{"formula": "Al3YN4", "sg": "Cm, monoclinic", "xc": "r²SCAN", "donor level depth EC − ED (hydrogenic model) [meV]": 42.3, "hydrogenic donor radius [Å]": 16.5, "effective static dielectric constant seen by a point charge": 10.3}
{"formula": "Mg6YLa (01-18) surface", "sg": "R-3m, rhombohedral", "xc": "RPBE", "hydrogen adsorption energy calculated with the RPBE functional [eV]": -0.47}
{"formula": "In5As3Se3", "sg": "Pmm2, orthorhombic", "case": "neutral Se monovacancy (VSe)", "xc": "r²SCAN", "change in net magnetic moment per vacancy [μ_B]": 0.00}
{"formula": "Ag3PSe4", "sg": "Pmn21, orthorhombic", "xc": "r²SCAN+rVV10", "D_calc [g/cc]": 5.86, "formation energy with respect to competing phases [meV/atom]": 15, "cohesion energy [eV/atom]": 3.12}
{"formula": "CaLaNi2Pb2", "sg": "P-3m1", "case": "(0001) surface", "xc": "r²SCAN", "remark": "on the Ca side of (0001), nearest to Ca and Ni", "kinetic barrier to dissociative adsorption of NH3 gas with the r2SCAN meta-GGA [eV]": 0.03, "activation barrier Ea for NH3(ads) dissociation calculated with the r2SCAN functional [eV]": 0.73, "NH3 dissociation TS energy (r2SCAN) [eV]": 0.026, "EFS(NH3 dissociation, adjacent fragments, r²SCAN) [eV]": -1.42}
{"formula": "CuTlAs", "sg": "P4/nmm", "case": "(001) surface", "xc": "r²SCAN+rVV10", "E_surf [J/m2]": 0.28}
{"formula": "In2Ca3Br8", "sg": "C2/m, monoclinic", "xc": "r²SCAN+rVV10", "computed energy gap [eV]": 3.78}
{"formula": "Al10MgO16", "sg": "Cm, monoclinic", "xc": "NEVPT2", "Ni²⁺ ³A_2 → ³T_2 transition energy [eV]": 1.314, "position of the ³A_2(³F) → ³T_1(³F) band of Ni²⁺ [eV]": 2.19, "Ni²⁺ ³A_2 → ³T_1(P) transition energy [eV]": 3.73}